When Nb2Zr2B3 (space group C2/m) is calculated with optB88-vdW, the volume per atom is 15.0 A^3/atom.
We ran BEEF-vdW on a neutral copper-site vacancy (8-fold site) in tetragonal AlCu2Ag (space group P4mm, no. 99) (32 atoms per supercell, pure elements as reference) (remark: doubtful: it includes the strain energy of another functional's geometry) and found that its formation enthalpy is 0.55 eV.
When a neutral antimony-site vacancy in trigonal Sn2Sb2Se5 (space group P-3m1, no. 164) (36 atoms per supercell, pure elements as reference) is calculated with r²SCAN-L (remark: doubtful: it includes the strain energy of another functional's geometry), the formation enthalpy is 0.72 eV.
We ran HSE on strontium at the calcium position in tetragonal La2MgCa (space group P4/mmm, no. 123) (on 1 of 8 sublattice sites) and found that its substitution energy E_sub is 0.22 eV.
We ran r²SCAN on cubic AlCuAuMn (space group F-43m, no. 216) and found that its density of electronic states g(E) within roughly 0.2 eV on either side of the Fermi level is 0.319 states/eV per atom, its mean Fermi speed is 8.276 10⁵ m/s, its electron spin polarization in an energy window around E_F is -18.83 % and its maximum local spin moment is 3.900 Bohr magnetons.
When germanium at the aluminum position (site 4 of 6) in triclinic Al3As2Sb (space group P1, no. 1) (on 1 of 12 sublattice sites) is calculated with TPSS (remark: doubtful: it includes the strain energy of another functional's geometry), the substitution energy E_sub is 1.26 eV.
When a (100)-oriented surface of tetragonal CuPd7As2 (space group I4/mmm, no. 139) (5.9 Å slab) is calculated with HSE, the calculated band gap is 0.00 eV.
We ran PET-MAD-S 1.6 (machine-learned potential) on tetragonal VHf4C5 (space group I4/mmm, no. 139) and found that its volume per atom is 11.8 A^3/atom.